An O atom (bonded to 1 In and 2 Ga at 1.87 to 2.09 Å) in low-density a-InGaZnO4 (ρ = 5.24 g/cm³) (sample 3, generated by quenching, no defect introduced) was studied in LAK on r2SCAN geometries (remark: such values missed their lab check; a learned potential made the glass), where its ¹⁷O quadrupolar coupling constant C_Q equals 4.37 MHz.